Simulation summary

[r2SCAN+rVV10] SF6 on hydroxylated hexagonal La2O3(0001) at 10.0 OH nm⁻², adsorbed without dissociation, 0.83/nm² (remark: one of several forms of this termination; the surface is metastable, as it has a lower form; at best metastable, as a reacted form is lower in r2SCAN+rVV10): shortest bond from adsorbate F to surface La = 3.15 Å, largest change in S-F bond length on adsorption = 0.005 Å